Q: What does PBE give for the (001) facet of reidite (zirconium silicate) [#88] (film thickness 10.5 Å)?
A: The ionization potential (IP) is 7.52 eV.

Task: estimate the PBE result for a neutral silicon-on-germanium antisite (Si<sub>Ge</sub>) in CGeSi<sub>2</sub> [#160] (28-atom simulation cell).
Answer: DOS within ~0.4 eV of E<sub>F</sub> 0.212 states/eV per atom